Task: estimate the rev-vdW-DF2 result for MoZrSTe<sub>3</sub> (P3m1, No. 156).
Answer: crystal density 6.474 g/cc, mean NN distance 2.709 Å, a-axis lattice constant 3.630 Å, cell length c 13.53 Å and average nearest-neighbor distance at the 3-coordinate Zr site 2.541 Å

Q: What does LDA give for Ga<sub>5</sub>N<sub>4</sub>As (R3m, No. 160)?
A: The crystal density is 6.208 g/cc, the mean NN distance is 1.981 Å, the a-axis lattice constant is 3.251 Å, the cell length c is 42.06 Å and the average nearest-neighbor distance at the 4-coordinate N site is 1.962 Å.

Q: What does GGA-PBEsol give for ZnGeN<sub>2</sub> (P3m1, No. 156)?
A: The crystal density is 5.981 g/cc, the mean NN distance is 1.874 Å, the a-axis lattice constant is 3.172 Å, the cell length c is 5.289 Å and the average nearest-neighbor distance at the 4-coordinate Zn site is 1.990 Å.

Task: estimate the GGA-PBE result for WSb2 (Fdd2).
Answer: crystal density 10.02 g/cc, mean NN distance 2.707 Å, a-axis lattice constant 13.01 Å, lattice parameter b 14.09 Å, cell length c 6.186 Å and average nearest-neighbor distance at the 6-coordinate W site 2.763 Å